Calculated properties

[HSE12] TiTa [Cmmm], (100) surface, 9.3 Å film (remark: doubtful: the cells may differ in a second way, such as a distortion that only some of them made, so their differences needn't come from the stated change): mean density of states in a window of roughly ±0.2 eV centred on EF = 0.846 states/eV per atom
[r2SCAN+rVV10] In5Ga3TeSe7 [P3m1], aluminum dopant on an indium site (site 5 of 5), 1 in 15: substitution energy = -0.43 eV
[LDA+U] SrCaTi2O6 (100) surface [I-42m], 10.8 Å film: ionisation energy = 6.41 eV
[rigid-ion Morse (force field)] Ba2SrCaO4 [P4/mmm]: V/N = 18.3 Å^3/atom
[MEAM (force field)] Mo2Pd3 [I4/mmm] (remark: doubtful: it relaxed to a cell whose proportions differ from the given one's by over 8%): bulk modulus B = 233 GPa
[rev-vdW-DF2] In2Al3As3Sb2 [Imm2], neutral antimony-site vacancy (next to 4 In), 50-atom cell, from the pure elements (remark: doubtful: it includes the strain energy of another functional's geometry): E_form = 0.48 eV
[PBEsol] CoAl3 [P4_2/mnm], neutral aluminum-on-cobalt antisite, 32-atom cell, Al-rich: E_form = 1.86 eV
[r2SCAN+SOC] KNaSmTaO5 [P4/nmm], cadmium dopant on a sodium site, 1 in 4: M_tot per cell = 20.91 Bohr magnetons, largest local spin magnetic moment μ_spin = 5.003 Bohr magnetons, magnitude of the largest atomic orbital magnetic moment = 0.568 Bohr magnetons